Calculated properties

[SOGGA] Au4CaP2 (R-3m): ΔH_f = -0.3 eV atom⁻¹